Simulation summary

We ran r²SCAN on Ti substituting for Nb in Ba2FeNbO6 (P4/mmm) (1 in 4) (remark: not the ground state; doubtful) and found that its substitution energy E_sub is -0.3 eV.

When a neutral Ca vacancy in tetragonal CaAg₂Si₂ (No. 139) (periodic cell with 25 atoms) is calculated with r²SCAN, the mean outward relaxation of the nearest neighbours around the defect is -0.009 Å and the greatest distance moved by any host atom is 0.025 Å.

When a neutral H interstitial in Ti5C3P2 (R-3m) (40-atom cell, from the pure elements) is calculated with r²SCAN, the defect formation enthalpy ΔH_f is 0.8 eV.

When the (100) surface of NpNi2Ge2 (I4/mmm) (8.0 Å film) is calculated with PBEsol+SOC (remark: not the ground state), the near-Fermi-level density of states (DOS, window half-width ≈ 0.2 eV) is 1.551 states/eV per atom, the highest spin magnetic moment among all atomic sites is 3.572 μ_B and the largest orbital moment magnitude on any atom is 4.025 μ_B.

When a (010)-oriented surface of orthorhombic Sc₃Ga₂N₅ (No. 71) (film thickness 8.9 Å) is calculated with rMS-RPBEl, the CBM depth below vacuum is 2.7 eV.

When Zn substituting for Pt (next to 6 Te) in Pt2Te3 (C2/m) (1 in 12) is calculated with r²SCAN, the near-Fermi-level density of states (DOS, window half-width ≈ 0.4 eV) is 0.368 states/eV per atom.

We ran DD-r2SCANH on LuF3 (Pm-3m) and found that its computed largest gap near E_F is 13.15 eV and its computed ε(lowest unoccupied) − ε(highest occupied) is 13.15 eV.

We ran HSE06 on tetragonal LaYAl₂ (No. 123) and found that its computed band gap is 0.0 eV.

When a (112̄0)-oriented surface of rhombohedral AuCrTe₂ (No. 166) (film thickness 3.9 Å) is calculated with r²SCAN, the magnetic moment is 0.8 μB/atom.

When Rh-site Co in cubic IrRh₃ (No. 221) (site fraction 1/24) is calculated with PBEsol, the near-Fermi-level density of states (DOS, window half-width ≈ 0.4 eV) is 1.249 states/eV per atom, the spin polarization near the Fermi level is -0.08 %, the cell spin magnetic moment is 1.743 μ_B and the highest spin magnetic moment among all atomic sites is 1.540 μ_B.

We ran r²SCAN on Al-site Ga (site 1 of 2) in tetragonal HfZrPd₂Cu₂Al₂ (No. 115) (site fraction 1/8) and found that its near-Fermi-level density of states (DOS, window half-width ≈ 0.4 eV) is 0.385 states/eV per atom.

We ran HSE06 on vanadium-site Hf in tetragonal V₂PtSi₂ (No. 127) (site fraction 1/12) (remark: doubtful: it includes the strain energy of another functional's geometry) and found that its substitution energy E_sub is -0.7 eV.

We ran HISS on the (110) surface of SrLaCoH6 (F-43m) (5.1 Å film) (remark: doubtful) and found that its VBM depth below vacuum is 3.2 eV.

When a neutral native Sb interstitial in rhombohedral In₄Ga₃Sb₇ (No. 146) (28-atom simulation cell, with respect to the elemental phases) is calculated with r2SCAN+D3(BJ) (remark: doubtful), the defect formation enthalpy ΔH_f is 3.3 eV.

We ran HISS on tetragonal Ti₅In₂Bi (No. 139) and found that its near-Fermi-level density of states (DOS, window half-width ≈ 0.2 eV) is 0.534 states/eV per atom.

When orthorhombic Zr₃VCo₂ (No. 42) is calculated with PBEsol, the cell volume per atom is 16 Å3/atom.

When the (11-20) surface of Zr4CSb2As (P-3m1) (5.4 Å film) is calculated with r²SCAN, the mean distance to the closest neighbouring atom is 2.523 Å, the distance between the top and bottom atomic planes of the slab is 4.344 Å and the shortest interatomic contact is 2.227 Å.

We ran HISS on a (110)-oriented surface of tetragonal ZrMoO₄ (No. 141) (film thickness 7.0 Å) and found that its computed band gap is 3.5 eV.

When a neutral Sc vacancy (site 3 of 3) in triclinic ScSbSeTe₂ (No. 1) (periodic cell with 30 atoms) is calculated with r2SCAN+rVV10, the computed ε(lowest unoccupied) − ε(highest occupied) is 0.000 eV.

We ran HISS on a neutral Ga-on-Rh antisite (next to 2 Ga, 2 Pt and 8 Rh) in Rh6PtGa (C2/m) (32-atom cell) and found that its near-Fermi-level density of states (DOS, window half-width ≈ 0.4 eV) is 0.632 states/eV per atom.

When a (010)-oriented surface of monoclinic La₆NO₅ (No. 12) (film thickness 10.9 Å) is calculated with r2SCAN+rVV10, the near-Fermi-level density of states (DOS, window half-width ≈ 0.2 eV) is 0.618 states/eV per atom.

We ran r²SCAN on Co substituting for Ir in Ba2Ir3O9 (I23) (1 in 6) and found that its near-Fermi-level density of states (DOS, window half-width ≈ 0.4 eV) is 0.398 states/eV per atom, its spin polarization near the Fermi level is -15.45 %, its cell spin magnetic moment is 1.999 μ_B and its highest spin magnetic moment among all atomic sites is 0.768 μ_B.

When a (010)-oriented surface of monoclinic Ga₆P₂As₃Sb (No. 8) (film thickness 12.0 Å) is calculated with HSE06, the computed smallest valence-to-conduction band gap at the same k-point is 1.901 eV.

When a neutral Cl vacancy in trigonal KCdBiCl₆ (No. 149) (periodic cell with 27 atoms) is calculated with HSE06, the computed largest gap near E_F is 2.213 eV, the computed ε(lowest unoccupied) − ε(highest occupied) is 1.867 eV, the cell spin magnetic moment is 1 μ_B and the highest spin magnetic moment among all atomic sites is 0.391 μ_B.

When a sheet of monoclinic Nb₂MoSe₆ (No. 12) (1 layer thick) is calculated with r2SCAN+D3(BJ), the E_f is -0.7 eV atom⁻¹.

When vanadium-site Ta (site 2 of 2) in tetragonal YInV₂O₈ (No. 119) (site fraction 1/6) is calculated with HSE06 (remark: doubtful: it includes the strain energy of another functional's geometry), the substitution energy E_sub is -0.5 eV.

We ran HSE03 on the (111) surface of PuRh3 (Pm-3m) (9.1 Å film) and found that its work function φ is 3.9 eV.

When FeSc2Ge2 (Immm) is calculated with HSE06, the computed band gap is 0.0 eV.

When Cs-site Rb in orthorhombic Cs₂ZnS₂ (No. 72) (site fraction 1/12) is calculated with RS-DDH, the computed largest gap near E_F is 4.414 eV and the computed ε(lowest unoccupied) − ε(highest occupied) is 4.414 eV.

We ran PBEsol on a (101̄0)-oriented surface of trigonal FeCo₄ (No. 164) (film thickness 8.5 Å) and found that its magnetic moment is 1.8 μB/atom.

We ran r²SCAN on a neutral Si vacancy in SrSi2-type barium disilicide (periodic cell with 24 atoms) and found that its mean outward relaxation of the nearest neighbours around the defect is 0.107 Å and its greatest distance moved by any host atom is 0.514 Å.

When cubic Na₂LiCoH₆ (No. 225) is calculated with LDA, the computed band gap is 1.6 eV.